{"formula": "monoclinic HfO2", "sg": "P21/c", "case": "Lu on Hf's site next to W on Hf's site, charge -1, spin 1, about C1 symmetry, nucleus: Hf with 7 O at 2.00 to 2.28 Å, 3.39 Å from the atom with the most spin", "xc": "PBEsol on HSE06 geometries", "remark": "hardly checked against measurements for such a metal; the isotropic part lacks core polarization", "A_iso(¹⁷⁷Hf) [MHz]": 4.10, "axial part (A∥ − A_iso)/2 of the ¹⁷⁷Hf hyperfine tensor [MHz]": 0.49}
{"formula": "RuAl", "sg": "Pm-3m", "case": "La migration by the vacancy mechanism, starting from La on Ru's site and a vacancy of Ru, whose lowest pair has La moved to Al's site", "xc": "PBEsol on r2SCAN geometries", "remark": "not checked against measurements; the host rearranges differently round the pair and the lone vacancy", "Eb(solute–vacancy), with Eb > 0 for attraction [eV]": 0.99}
{"formula": "gas-phase ion-pair formation e⁻ + Fe(chd)(CO)3 → Fe(CO)3⁻ + chd⁺ + e⁻", "case": "chd: 1,3-cyclohexadiene", "xc": "B2GP-PLYP-D3(BJ)//ωB97X-D3(BJ)", "remark": "not checked against measurements; the double hybrid and the other functionals disagree; a ground state's spin is unsure; spin-contaminated", "thermodynamic threshold (T = 0 K) [eV]": 10.35}
{"formula": "the reaction Ni(tmeda)Cl2* → Ni(tmeda)Cl* + Cl* on Al-terminated NiAl(100)", "case": "tmeda: tetramethylethylenediamine", "xc": "rev-vdW-DF2", "remark": "it probably has a faster way to split", "length of the breaking Ni-Cl bond in the transition state [Å]": 3.23, "absolute value of the transition-state imaginary frequency, frozen slab [cm⁻¹]": 57, "net Bader charge of the adsorbate at the transition state [e]": -2.48, "ΔE_ZPE‡ for the forward reaction [eV]": -0.01}
{"formula": "α-cristobalite SiO2(101) slab bearing 4.9 single silanols (≡Si-OH) per square nanometer of surface", "case": "band of the bend of OH bonded to Si (mixed with the Si-O stretch of O bonded to Hf and Si; the higher in wavenumber of 2 such; one mode per cell) at the reacting site before the step O-Hf(C5H5)(OH)2* + H2O → O-Hf(OH)3* + CpH (earlier: HfCp(NMe2)3 binds at O-H and loses NMe2 as HNMe2, then H2O replaces the grafted group's NMe2 with OH, releasing HNMe2 (twice)), in-plane cell area of 1.6 nm²", "xc": "PBEsol", "remark": "such values missed their lab check in r2SCAN+rVV10", "harmonic frequency ω [cm⁻¹]": 1121}
{"formula": "amorphous In-Zn oxide (In:Zn = 1:1)", "case": "Zn atom (bonded to 4 O; 3.29 Å from the defect) (the higher in coupling of 2 such) at an O vacancy with one H 2.0 Å away (charge -1; as H on metal; the missing O was bonded to 1 In and 3 Zn; the metals nearest to the vacant site are In at 1.6 Å, Zn at 1.9 Å, Zn at 2.1 Å, Zn at 2.6 Å and Zn at 3.3 Å)", "xc": "r2SCAN", "remark": "such values missed their lab check; a learned potential made the glass; it may ionize in a larger cell; metals trap two of the electrons, and in HSE06 such forms are almost never as stable as charge +1", "zinc-67 quadrupolar coupling C_Q [MHz]": 34.1, "η (EFG)": 0.69}
{"formula": "Co substituting for Al at the Σ3 (111)[1-10] symmetric tilt grain boundary in IrAl with the CsCl structure", "case": "Al-site substitution at the site of greatest compression, GB area per solute 0.62 nm²", "xc": "r2SCAN", "remark": "not checked against measurements; the solute relaxes over 1 Å off that site", "E_seg vs. substitutional solute in bulk IrAl (E_seg < 0: segregation favored) [eV]": 0.63}
{"formula": "Al2O3/GaN(0001) interface", "case": "N atom (bonded to 3 Ga at 1.84 Å; 2.3 Å from the defect's centre; 6.4 Å into the GaN from the interface at the N face (000-1) of GaN) at a Ga vacancy (charge -3; 4.2 Å into the GaN from the interface at the N face (000-1) of GaN) in a stack", "xc": "HSE06", "remark": "one small model of the interface; the glass has partly ordered", "nitrogen partial atomic charge (IAO scheme, ground state) [e]": -0.92}
{"formula": "amorphous In-Ga-O with In:Ga = 1:2", "case": "H atom (neighbours Ga at 1.66 Å (which has 4 O), In at 2.10 Å (6 O); nearest O at 2.53 and 2.60 Å) at an O vacancy holding one H (charge 0; as H on metal; the missing O was bonded to 2 In and 2 Ga; nearest metals Ga at 1.7 Å, Ga at 2.3 Å, In at 2.4 Å, In at 2.6 Å and Ga at 3.6 Å)", "xc": "HSE06 on r2SCAN geometries", "remark": "not checked against measurements; a learned potential made the glass; it may ionize in a larger cell; this form is never the stable one in HSE06", "¹H isotropic hyperfine parameter a [MHz]": 8.0, "principal value of A(¹H) with the smallest magnitude [MHz]": 7.2, "¹H HFCC (intermediate-magnitude principal component) [MHz]": 7.3, "principal value of A(¹H) with the largest magnitude [MHz]": 9.4}
{"formula": "gaseous cyclopentanone", "xc": "G0W0@ωB97X-D3(BJ)//ωB97X-D3(BJ)", "IE of occupied level 1, numbered from the top with degenerate levels merged [eV]": 9.6, "IE of occupied level 2, numbered from the top with degenerate levels merged [eV]": 12.3, "IE of occupied level 3, numbered from the top with degenerate levels merged [eV]": 12.4, "IE of occupied level 4, numbered from the top with degenerate levels merged [eV]": 12.6, "IE of occupied level 5, numbered from the top with degenerate levels merged [eV]": 12.9, "IE of occupied level 6, numbered from the top with degenerate levels merged [eV]": 13.9}
{"formula": "GaN (wurtzite), Be content 25% and Ge content 25% of cation sites", "case": "zero external stress, random alloy modelled by one Ga24Be12Ge12N48 SQS, no domain walls", "xc": "r2SCAN+rVV10", "clamped-ion contribution to the piezoelectric constant e33 [C m⁻²]": -0.81, "ion-relaxation contribution to e33 [C m⁻²]": 1.34, "clamped-ion C33 [GPa]": 498}
{"formula": "InGaZnO4 with an amorphous structure", "case": "Ga atom (neighbours O at 1.77, 1.83 and 1.88 Å; nearest metal In at 2.85 Å; 2.5 Å from the defect) at an O vacancy holding one H (charge 0; as H on metal; the missing O was bonded to 1 In, 1 Ga and 2 Zn; nearest metals Zn at 2.0 Å, Zn at 2.0 Å, Ga at 2.5 Å, In at 2.6 Å and Ga at 3.3 Å)", "xc": "r2SCAN", "remark": "a learned potential made the glass; this form is never the stable one in HSE06", "s contribution to the local spin moment in the PAW sphere [electrons]": 0.022, "p-electron spin moment of the atom within its PAW sphere [electrons]": 0.046, "d-orbital spin population in the atom's PAW sphere [electrons]": 0.018}
{"formula": "otherwise hydrogen-covered silicon (110) surface", "case": "reaction Cl* + H* → HCl(g) (recombinative desorption) at two top atoms that face each other across a trough (Si-Cl and Ge-H), A = 1.25 nm² per surface cell", "xc": "RPBE//r2SCAN+rVV10", "remark": "r2SCAN+rVV10 missed its lab check on barriers", "activation barrier [eV]": 2.39, "energy barrier of the reverse surface reaction, from adsorbed products [eV]": 0.07, "maximum uphill energy along the full pathway through desorption, from any state to any later one [eV]": 2.39}
{"formula": "bare (0001)-oriented cobalt surface", "case": "C atom (bonded to 3 H and N; one of 2 alike) of intact adsorbed 1,3-dimethylimidazol-2-ylidene, at a coverage of 1.19/nm²", "xc": "r2SCAN on r2SCAN+rVV10 geometries", "initial-state Bader charge of C (no core hole) [e]": 0.35}
{"formula": "perovskite-phase CaTiO3 with Cd occupying 1 of the Ca sites in 8 formula units", "case": "no residual stress, S.G. Pm", "xc": "r2SCAN+rVV10", "remark": "not checked against measurements", "average Ca–ligand bond length [Å]": 2.455, "shortest Ca–ligand distance [Å]": 2.309, "effective number of nearest neighbors around Ca": 7.6, "maximum displacement d_max of Ca from its ideal site [Å]": 0.28, "average Cd–ligand bond length [Å]": 2.383, "shortest Cd–ligand distance [Å]": 2.235}
{"formula": "Si-I", "case": "H_{i}–Se_{Si} complex, charge 0, spin 1/2, about C3v symmetry, nucleus: Si with 4 Si at 2.35 to 2.36 Å, 3.76 Å from the atom with the most spin, mean of 6 alike", "xc": "HSE06", "remark": "the cell is far too small for this state; the isotropic part lacks core polarization", "²⁹Si a_iso [MHz]": -20.8, "anisotropic ²⁹Si hyperfine constant b (A∥ = a + 2b) [MHz]": -0.93}
{"formula": "amorphous Ga-Zn-O with Ga:Zn = 1:1", "case": "O atom (bonded to 2 Ga and 1 Zn at 1.81 to 1.92 Å), quenched structure 8, no defects", "xc": "LAK on r2SCAN geometries", "remark": "such values missed their lab check; a learned potential made the glass", "oxygen-17 quadrupolar coupling C_Q [MHz]": 4.88}
{"formula": "initially bare monoclinic WO3(001), after replacing 3.7 O per nm² by 2 Cl each", "case": "1.08 nm² cell", "xc": "RPBE//r2SCAN+rVV10", "modification-induced vacuum level shift, measured against the potential deep inside the slab [eV]": 0.41}
{"formula": "bare Ag(111)", "case": "ordered monolayer of the phosphonic acid C12H27O3P (R-PO(OH)2 → RPO3* + H2, R = dodecyl), 3.97 molecules per nm², 2 per cell", "xc": "BEEF-vdW on rev-vdW-DF2 geometries", "remark": "not checked against measurements", "average reaction energy per adsorbate (uncoated surface and gas as reference, negative = favourable) [eV]": -0.11, "work function of the bare surface [eV]": 4.67}
{"formula": "the reaction Mo(CH2CHCH2)Cp(CO)2* → Mo(CH2CHCH2)(CO)2* + (Cp)* on Mo(111)", "xc": "harmonic transition-state theory on RPBE//rev-vdW-DF2", "remark": "the barrier may be far too high, as the path may not begin at the reactant's lowest pose; only an estimate, as no saddle converged", "log10 k_fwd (s⁻¹) at 200 °C": 0.4, "log10 k_fwd (s⁻¹) at 300 °C": 2.8, "log10 k_fwd (s⁻¹) at 400 °C": 4.5, "log10 of the reverse rate constant in s⁻¹ at 300 °C, per site at unit coverages": -8.1, "log10 of the probability of reaction per surface impingement from the gas at 300 °C": 0.0}
{"formula": "rutile SnO2", "case": "Zn_{Sn}–Nb_{Sn} complex, charge 0, spin 1/2, about Cs symmetry, nucleus: Sn with 6 O at 2.01 to 2.08 Å, 4.7 Å from the atom with the most spin", "xc": "r2SCAN on HSE06 geometries", "remark": "the isotropic part lacks core polarization", "a_iso(¹¹⁹Sn) [MHz]": 22.8, "¹¹⁹Sn dipolar hyperfine coupling T (A∥ = a_iso + 2T) [MHz]": 0.41}
{"formula": "Ru", "sg": "P63/mmc", "case": "randomly placed Rh atoms on Ru sites, 6.2 per 100 lattice sites, atoms at rest, averaged over directions", "xc": "r2SCAN + Kubo-Greenwood on PBEsol geometries", "residual resistivity ρ0 [μΩ-cm]": 2.7, "ρ_res/c (c = defect concentration) [μΩ cm per % of sites]": 0.43}
{"formula": "In2O3 with an amorphous structure", "case": "In atom (bonded to 5 O; 2.94 Å from the defect) at an O vacancy (charge 0; the missing O was bonded to 4 In; nearest metals In at 1.8 Å, In at 1.9 Å, In at 2.2 Å, In at 2.9 Å and In at 3.5 Å)", "xc": "r2SCAN", "remark": "not checked against measurements; a learned potential made the glass; it may ionize in a larger cell; with the core hole its sign may differ", "initial-state In 1s core-level binding energy shift relative to the In average in the defect-free film [eV]": 0.49, "initial-state In 1s core-level binding energy shift relative to the same atom in the defect-free structure [eV]": 0.18}
{"formula": "amorphous In-Ga oxide (In:Ga = 1:1)", "case": "In atom (neighbours O at 2.05, 2.08, 2.17 and 2.24 Å; H at 1.75 Å; nearest metal Ga at 3.14 Å; 1.75 Å from the defect) at an O vacancy with one H 3.4 Å away (charge -1; as H on metal; the missing O was bonded to 3 In and 1 Ga; the metals nearest to the vacant site are In at 1.5 Å, In at 2.0 Å, Ga at 2.2 Å, In at 3.3 Å and Ga at 3.6 Å)", "xc": "LAK on r2SCAN geometries", "remark": "such values missed their lab check, which had only other elements; a learned potential made the glass; metals trap two of the electrons, and in HSE06 such forms are almost never as stable as charge +1", "¹¹⁵In NQCC (C_Q) [MHz]": -229, "η (EFG)": 0.49}
{"formula": "H_i near the a-ZrO2/a-Al2O3 interface", "case": "on the a-Al2O3 side, 0.3 Å from interface 2, bonds: 1 O at charge +1, 2 Zr at charge -1", "xc": "HSE06", "remark": "one site in one model; its depth differs with its charge; this method missed its lab check", "+1/-1 CTL referenced to the VBM of amorphous ZrO2 [eV]": 3.61, "trap depth below the conduction band of amorphous ZrO2, +1/-1 transition [eV]": 1.45, "+1/-1 CTL referenced to the VBM of amorphous Al2O3 [eV]": 3.22, "trap depth below the conduction band of amorphous Al2O3, +1/-1 transition [eV]": 2.21}
{"formula": "Ge–Ge bond oxidation in Ge(GeH3)3-GeH3 (a germanium cluster model) by H2SO5 in aqueous solution", "case": "1 mol dm⁻³ preassociated etchant, 3 further water molecules treated explicitly, oxidation in one elementary step", "xc": "LC-ωPBE-D3(BJ)/SMD//B3LYP-D4", "remark": "this method missed its lab check", "G_rel of the reactant complex (RC) at 25 °C, with the infinitely separated reactants set to zero [kJ/mol]": 25.6, "GTS − G_reactants (separated reactants) for making 2 Ge-O bonds, breaking Ge-Ge and O-O and transferring 2 H, at 25 °C [kJ/mol]": 163.5, "Gibbs free energy change from the separated reactants to the product complex at 25 °C [kJ/mol]": -349.2}
{"formula": "the reaction Al(CH3CH(CH2)CH3)3F* + ZrF3* → Al(CH3CH(CH2)CH3)2F* + Zr(CH3CH(CH2)CH3)F3* on Al-terminated D023-ZrAl3(110)", "xc": "optB88-vdW//rev-vdW-DF2", "remark": "the same calculation in rev-vdW-DF2 missed its lab check; the barrier may be too low, as DFT didn't follow the whole path", "ETS − EIS, with the reactants adsorbed separately as the initial state [eV]": 0.25}
{"formula": "TiAl3", "sg": "I4/mmm, no. 139", "case": "I trapped at a vacancy of Ti, 3 Ti and 9 Al around I, one Al hop giving V_Al + Al_Ti, vacancy E_f included, I uptake from HI with H2 evolution, removed Ti relative to its elemental phase", "xc": "RPBE on rescaled r2SCAN geometries", "remark": "not checked against measurements", "solution energy without ZPE correction [eV]": 4.62, "ZPE-corrected solution energy (ZPE from r2SCAN) [eV]": 4.64}
{"formula": "hydroxylated monoclinic ZrO2(-111), with 4.5 bridging OH per nm²", "case": "N atom (in C6H18N3Ti; bonded to 2 C and Ti) of the adsorbed product of the step O-H* + Ti(NMe2)4 → O-Ti(NMe2)3* + HNMe2, coverage 0.75 per nm²", "xc": "r2SCAN ΔSCF on r2SCAN+rVV10 geometries", "remark": "its lab check passed, but had no case like this; the product may have lower forms", "EB(N 1s) (adsorbate-free surface E_vac = 0, calibrated to one experimental line) [eV]": 402.24}
{"formula": "HfZrO4", "sg": "Pc, no. 7", "case": "H_{i}–Al_{Zr} complex, polar orthorhombic phase, Hf and Zr in alternate (001) planes, charge -1, spin 1/2, about C1 symmetry, nucleus: Zr with 7 O at 2.06 to 2.28 Å, 3.47 Å from the atom with the most spin", "xc": "HSE06", "remark": "this charge is never the stable one", "Voronoi spin population of the atom [electrons]": 0.053, "atomic s spin population ρs (PAW sphere) [electrons]": 0.003, "d-orbital spin population in the atom's PAW sphere [electrons]": 0.036}
{"formula": "gaseous Zr(CF3)(OMe)3", "case": "name: trimethoxo(trifluoromethyl)zirconium", "xc": "binary-encounter-Bethe (BEB) theory on G0W0 levels//ωB97X-D3(BJ)", "remark": "not checked against measurements", "total electron-impact ionization cross section at 12 eV [Å²]": 0.486, "total electron-impact ionization cross section at 15 eV [Å²]": 2.13, "total electron-impact ionization cross section at 20 eV [Å²]": 6.60, "total electron-impact ionization cross section at 30 eV [Å²]": 14.0, "total electron-impact ionization cross section at 50 eV [Å²]": 21.1, "total electron-impact ionization cross section at 70 eV [Å²]": 23.4}
{"formula": "scission of a ring bond in cyclo[C(CHC)CH(O)CHCCH]*, yielding CHCCHCH(O)CCHC*, on Rh(100)", "xc": "optB88-vdW//rev-vdW-DF2", "remark": "not checked against measurements", "reaction energy E_rxn, non-interacting separate adsorbates [eV]": -0.51}